Formula & Case & Theory & Remark & Result \\
\hline
gaseous SbH2F & name: fluorodihydridoantimony & binary-encounter-Bethe (BEB) theory on G0W0 levels//ωB97X-D3(BJ) & this method missed its lab check & peak value of the total electron ionisation cross-section Q$_{ion}$ 6.15 Å² \\
gaseous RuOBr & name: bromooxoruthenium & binary-encounter-Bethe (BEB) theory on G0W0 levels//ωB97X-D3(BJ) & not checked against measurements; a ground state's spin is unsure & peak value of the total electron ionisation cross-section Q$_{ion}$ 11.4 Å²; incident electron energy at maximum ionization cross section 74 eV \\